Calculated properties

At the LDA level, SnSi₇C₈ (space group Cm, No. 8) (-4.5% uniaxial strain along [001], other dimensions held) shows a hole effective mass (harmonic mean over directions) of 1.162 m_e. According to PBE+U, LiMnRhO4 (space group Imma) (+2% uniaxial strain along [100], other dimensions held) has a net magnetization of 0.43 μ_B/atom.